Simulation summary

[r2SCAN+rVV10] amorphous SiO2 with 4.1 OH per nm², etch step (*O)2SiF2 + H2O(g) → (*O)SiF2(OH) + *OH (H2O breaking the Si-O back bond; once the site has reacted with 1 HF), at a site where one Si atom starts bonded to F at 1.57, F at 1.58, O at 1.59, O at 1.61 Å, 1.45 nm² cell (remark: one patch of a glass that a learned potential made; one site of one small amorphous model; the surface is metastable, as it has a lower form): length of the Si–O bond formed in the reaction, in the product geometry = 1.59 Å, length of the O–H bond formed in the reaction, in the product geometry = 0.96 Å